DFT results

[r2SCAN+rVV10] polar orthorhombic (Pca21) HfO2 with In on 12.5% of the cation sites and Nb on 12.5% of the cation sites, stress-free, one quasi-random Hf24In4Nb4O64 cell, uniform polarization reversal with oxygen crossing the cation planes, through Pbcm: mean travel of the anions relative to the cations = 0.693 Å, effective charge of an anion over its travel = -2.03 e
[scalar-relativistic r2SCAN] free pair of neutral strontium and platinum atoms, lowest electronic state found, relative to the separate atoms (remark: not checked against measurements; lacks spin-orbit coupling, which matters here): interaction energy (1.1 Å apart) = 146.6 eV, interaction energy (1.2 Å apart) = 91.11 eV, interaction energy (1.3 Å apart) = 56.37 eV, interaction energy (1.4 Å apart) = 34.25 eV, interaction energy (1.5 Å apart) = 20.06 eV, interaction energy (1.6 Å apart) = 10.96 eV
[ωB97M-V//ωB97X-D3(BJ)] bimolecular gas-phase insertion step SiCl2 + SiH3N(CH3)2 → CH3N(CH3)SiH2SiHCl2 (remark: this method missed its lab check on activation energies): activation enthalpy at 298 K (from separated reactants, singlet path) = 38.0 kJ/mol
[PBEsol ΔSCF on r2SCAN+rVV10 geometries] a-SiO2 with OH coverage of 4.1 nm⁻², Si atom (in a molecule with no bond to the surface; bonded to N and 3 C) of intact adsorbed SiMe3(NEt2), coverage 0.69 per nm² (remark: not checked against measurements; one small patch, and a learned potential made the glass; the surface is metastable, as it has a lower form; at best metastable, as a reacted form is lower): core-level Si 2p3/2 binding-energy shift (relative to Si bonded to N and 3 C in gaseous SiMe3(NEt2)) = 0.26 eV
[ωB97M-V/SMD//B3LYP-D4] breaking of the Ge-Si bond in a cluster model of SiGe, Ge(SiH3)2(OH)-SiH3, on reaction with F⁻ in the aqueous phase, 3 further explicit waters, etchant at 1 mol/L, associative path (remark: this method missed its lab check): Gibbs energy of the reactant complex relative to the separated reactants (25 °C) = 23.3 kJ/mol, Gibbs energy of the first intermediate relative to the separated reactants (adduct, 25 °C) = 34.5 kJ/mol, Gibbs energy of the second transition state relative to the separated reactants (Ge-Si breaks, 25 °C) = 140.4 kJ/mol, Gibbs energy of the second intermediate relative to the separated reactants (with the bond broken and a new group on the center, 25 °C) = 131.5 kJ/mol, Gibbs energy of the third transition state relative to the separated reactants (H transfer, 25 °C) = 142.2 kJ/mol, Gibbs energy of the product complex relative to the separated reactants (25 °C) = 26.8 kJ/mol
[DD-PBE0 on HSE06 geometries] corundum (aluminium oxide), Mg–H complex (Mg(Al)–H(i)), charge -1, spin 1/2, about C3 symmetry, nucleus: Al with 6 O at 1.83 to 2.02 Å, 3.65 Å from the atom with the most spin, mean of 3 alike (remark: this charge is never the stable one): quadrupole coupling eQVzz/h of ²⁷Al = 2.25 MHz, net spin on the atom (in its Voronoi cell) = 0.001 electrons
[r2SCAN on r2SCAN+rVV10 geometries] substrate-free film of 8 cation planes cut parallel to (100) from a halite-type MgO crystal (Fm-3m), 2×2 cell, with 4 HF taken up on each face per 35 Å² cell (remark: not checked against measurements; it may have no barrier to the lower form; only metastable): surface energy (mean of both faces, relative to the crystal and free HF at 0 K) = -1.49 J/m2, energy relative to the bulk rock salt (Fm-3m) phase and free HF at 0 K = -203.8 meV per cation, energy change from the bare film (per HF taken up, negative if favorable) = -1.415 eV
[r2SCAN+rVV10//rev-vdW-DF2] an adlayer of (CH3)3CN on Si-terminated hexagonal MoSi2(10-11), 1.78 nm² cell (remark: not checked against measurements; the surface itself rearranges): mean formation energy per adsorbate (5.6 per nm², against CH4(g), NH3(g) and H2(g)) = 4.01 eV
[r2SCAN meta-GGA] elemental silicon (Si) (space group Fd-3m, no. 227), in biaxial tension in (111), equal strains in the plane, free along its normal: mean in-plane true stress (at 24% biaxial strain) = 18.1 GPa
[rev-vdW-DF2] elementary step CH3NC* + O* → CH2NC* + OH* on Ni(111): C-H distance in the transition state (breaking bond) = 1.54 Å, H-O distance in the transition state (forming bond) = 1.13 Å, magnitude of the transition state's imaginary frequency (rigid slab) = 1062 cm-1, net Bader charge on the adsorbate in the transition state = -1.01 e, zero-point correction to the forward barrier = -0.16 eV
[rev-vdW-DF2] CH3CH2CH3 adsorbed on the Al/Ni-terminated NiAl(110) surface (remark: this method missed its lab check): adsorption energy (negative if bound) = -0.28 eV, formation energy (against CH4(g) and H2(g)) = 1.05 eV
[RPBE on r2SCAN+rVV10 geometries] one Fe atom on free-standing monolayer 1T-ZrS2 with two S vacancies, one in each face and as close as they can be (remark: not checked against measurements; the empty opening is metastable; assumes that the spin changes freely): barrier to pass through the sheet from where it lands = 1.22 eV
[HSE06 + transition-state theory with a kT/h prefactor] a regular C-C bond near the interface of SiO2 on the polar faces of 4H-SiC (model 4), 1.1 Å into the 4H-SiC from interface 1, the Si face, (0001), of 4H-SiC against SiO2, total charge 0, reaction: C-C + H2 → C-H + H-C (remark: one path at one site in one model; not checked against measurements): log10 of the zero-point-corrected forward rate per second (at 125 °C) = -33.2, log10 of the zero-point-corrected forward rate per second (at 400 °C) = -14.1, log10 of the zero-point-corrected reverse rate per second (at 125 °C) = -29.5, log10 of the zero-point-corrected reverse rate per second (at 400 °C) = -11.9
[PBEsol on rescaled r2SCAN geometries] TiAl3 (space group I4/mmm), B trapped at a vacancy of Ti, B next to 5 Al and 3 Ti, host Al displaced off the lattice sites (remark: not checked against measurements; a site further from the vacancy may bind it more): binding energy of interstitial B to the vacancy (positive if they attract, without zero-point energy) = 0.22 eV, binding energy of interstitial B to the vacancy (positive if they attract, with zero-point energy from r2SCAN) = 0.28 eV
[harmonic transition-state theory on RPBE//rev-vdW-DF2] C2H6* → C2H5* + H* on the Si-terminated tetragonal WSi2(112) surface (remark: the reactant is unbound in this method, so this means little): log10 of the forward rate constant in s⁻¹ (200 °C) = -3.0, log10 of the forward rate constant in s⁻¹ (300 °C) = -0.5, log10 of the forward rate constant in s⁻¹ (400 °C) = 1.2
[transition-state theory on r2SCAN+rVV10] amorphous Ta2O5 with 4.7 OH per nm², HfCl4 adsorbed on a full inhibitor layer of acetic acid (bound by AcOH + OH* → C2H3O2* + H2O; 3.9 per nm²), less one molecule per cell,, 1.27 nm² cell (remark: not checked against measurements; one patch of a glass that a learned potential made; the slab has a lower form; with estimated vibrations): Arrhenius activation energy of molecular desorption (250 °C) = 2.04 eV, log10 of the prefactor of molecular desorption in s⁻¹ (250 °C) = 17.5, log10 of the rate constant of molecular desorption in s⁻¹ (150 °C) = -6.9, log10 of the rate constant of molecular desorption in s⁻¹ (250 °C) = -2.2, log10 of the rate constant of molecular desorption in s⁻¹ (350 °C) = 0.9